rhombohedral Y$_2$InC in R$\bar{3}$m by SevenNet-l3i5 (machine-learned potential) => cell volume per atom 23 Å3/atom
MnAl2Te4 in I-42m, +3.38% shear strain between [001] and [110] by HISS => largest atomic spin magnetic moment 4.669 Bohr magnetons, energy difference ΔE with respect to the unstrained lattice 2.121 meV atom⁻¹, σ$_{shear}$ 0.630 GPa
orthorhombic SeO$_2$ (selenium(IV) oxide) in Ama2 by SevenNet-0 (machine-learned potential) (remark: doubtful: it relaxed to a cell whose proportions differ from the given one's by over 8%) => ΔE$_f$ -0.7 eV per atom; vs experimental value: SeO2 (P42/mbc): formation enthalpy = -230 kJ/mol, or -0.795 eV/atom (298 K)
Hg3Zn4Se7 in R3 by HSE06 hybrid DFT => calculated energy gap 1.1 eV
monoclinic LiCuGa$_2$Se$_2$S$_2$ in C2, +1.2% biaxial strain in the (010) plane by DFT-LDA => calculated E$_g$^dir 1.150 eV
monoclinic Gd$_3$Rb$_2$TlS$_6$ in C2/m by PET-OMat-S (machine-learned potential) => compression modulus 42 GPa
cubic NiCu in Pm$\bar{3}$m by PET-OMat-S (machine-learned potential) => ΔE$_f$ 0.1 eV per atom
hexagonal Ta$_4$Ni$_3$ in P6/mmm by OFR2 => cell volume per atom 14 Å3/atom
WNbCu3Al3 in P4mm by PET-OMAD-S (machine-learned potential) => ΔE$_f$ 0.0 eV per atom
trigonal SrCa$_2$F$_6$ in P$\bar{3}$1m, +0.8% biaxial strain in the (0001) plane by PET-OMat-S (machine-learned potential) => lowest zone-center optical phonon frequency (negative if imaginary) 84.62 cm^-1
monoclinic CsAgCdO$_2$ in C2/m by DFT (PBEsol) (remark: doubtful: the gap is so narrow that the bands may be crossed or inverted) => calculated energy gap 0.1 eV
CaZn3O4 in R-3m by r2SCAN meta-GGA => crystallographic density D$_x$ 5.832 g/cc, nearest-neighbor distance averaged over all atoms 2.186 Å, lattice parameter a 3.135 Å, c 30.13 Å, average Ca-site bond length (6 nearest neighbors) 2.305 Å
arsenopyrite-type iridium dinitride, -1.2% biaxial strain in the (010) plane by HSE06 hybrid DFT => lattice parameter a 4.744 Å, b-axis lattice constant 4.889 Å, c 4.784 Å, crystallographic density D$_x$ 13.86 g/cc, nearest-neighbor distance averaged over all atoms 1.610 Å, shortest N–X distance (X in the first shell) 1.409 Å
CsBaCO3F in P-6m2 by DFT (PBEsol) => cell volume per atom 19 Å3/atom
tetragonal Au$_4$Ag$_2$ZnCd in I4/mmm, +3% uniaxial strain along [110] by HSE03 => cell volume per atom 18 Å3/atom
tetragonal Mg$_2$ScSn in P4/mmm, at 4 GPa by PET-OMAD-S (machine-learned potential) => lowest zone-center optical phonon frequency (negative if imaginary) 158.2 cm^-1